Calculated properties

At the r2SCAN level, Hf4Ag2AlN2 in No. 194 shows a ρ of 11.28 g/cc, an energy relative to competing phases of 93 meV/atom, a cohesion energy of 5.85 eV atom⁻¹ and a N(EF) of 0.60 per eV per atom.
At the r2SCAN level, SnSiS4 in No. 82 shows a ρ of 2.98 g/cc, an energy relative to competing phases of 33 meV/atom and a cohesion energy of 3.88 eV atom⁻¹.
According to r²SCAN+rVV10, Ba7Rh2Bi in No. 36 has a ρ of 5.57 g/cc, an energy relative to competing phases of 65 meV/atom, a cohesion energy of 3.37 eV atom⁻¹ and a N(EF) of 0.71 per eV per atom.
At the r2SCAN level, Ti8Mn2Fe3Ir3Pb2 in No. 139 shows a ρ of 9.25 g/cc, an energy relative to competing phases of 77 meV/atom, a cohesion energy of 5.14 eV atom⁻¹ and a N(EF) of 0.58 per eV per atom.